Computed values

Calculations on Ta2Cr4Si5 [Ibam] with r2SCAN meta-GGA yield an atomic volume of 13.0 A^3/atom.